Calculated properties

compound	system	theory	binding energy of the complex (E$_{F}$ at midgap, positive = bound) [eV]	binding energy of the complex (E$_{F}$ at the CBM, positive = bound) [eV]	binding energy of the complex (neutral defects, positive = bound) [eV]
baddeleyite-type HfO$_{2}$	In-for-Hf substitution neighboring a N-for-O substitution (In$_{\mathrm{Hf}}$–N$_{\mathrm{O}}$)	HSE06	-0.21	-0.21	1.70